Computed values

At the r2SCAN level, ScKTe2 (space group P-3m1) (remark: doubtful) shows an electron effective mass of 0.79 mₑ.
According to TASK, NbIrSn (space group F-43m) has an electron effective mass of 0.25 mₑ.
At the HLE17 level, barium calcium zinc oxide (BaCa2ZnO4) (space group Cmmm) shows an electron effective mass of 0.77 mₑ.
According to r2SCAN, CdMg5Te3Se3 (space group Pmm2) (remark: doubtful: the gap is so narrow that the bands may be inverted) has an electron effective mass of 0.25 mₑ.
According to LDA, Li2SiSSe2 (space group Imm2) has an electron effective mass of 0.45 mₑ.
According to r2SCAN, AgPN2 (space group I-42d) has an electron effective mass of 0.48 mₑ.
At the PBEsol level, potassium titanium fluoride (KTiF5) (space group Immm) (remark: doubtful) shows an electron effective mass of 3.89 mₑ.
At the HLE17 level, Cu2NaKTeSe (space group C2/m) shows an electron effective mass of 0.17 mₑ.
At the r2SCAN level, Al6BAs7 (space group R3m) shows an electron effective mass of 0.12 mₑ.
At the HSE06 level, Ga2CaS3Se (space group P1) shows an electron effective mass of 0.30 mₑ.
At the PBEsol level, MgCdZn2Te4 (space group I-42m) shows an electron effective mass of 0.09 mₑ.
According to BLYP, Sn6S3Te2Se (space group Cm) (remark: doubtful: it relaxed to a cell whose proportions differ from the given one's by over 8%) has an electron effective mass of 0.24 mₑ.